Calculated properties

BiSe2S3F in P1 was studied in LDA, where its volume per atom equals 22.0 A^3/atom. Within PBEsol, the barium hafnium zirconium phosphide Ba2HfZrP4 in P2/m, monoclinic is found to have a volume per atom of 23.7 A^3/atom.